## V5GeSi2 (I4/mcm)
PBEsol results
total magnetic moment per atom: 0.00 Bohr magnetons per atom

## Ga4Al2O9 (P-3c1), neutral O vacancy
HSE06 results
total magnetic moment change ΔM upon vacancy formation: 0.00 μB